Crystal	System	Method	Remark	Indium-115 quadrupole coupling constant eQV_zz/h [MHz]	Voronoi atomic spin population ρ [electrons]
bixbyite indium oxide	Au(In) defect, charge +1, spin 1/2, on the In site with 6 O at a mean 2.18 Å, about Ci symmetry, nucleus: In with 6 O at 2.11 to 2.23 Å, 3.84 Å from the atom with the most spin, mean of 2 alike	PBEsol on HSE06 geometries	this charge is never the stable one	-132	0.001